1. TaIrSi in Pnma, gallium substitutional on silicon, 25% Ga doping: DFT-LDA density of states within about 0.4 eV of the Fermi level 0.419 states/eV per atom
2. trigonal tellurium(0001) surface in P3221, 15.9 Å thin film: GGA-PBE work function 4.47 eV; vs measured: Te (P3121): work function = 4.7 eV (polycrystal, preferred literature value)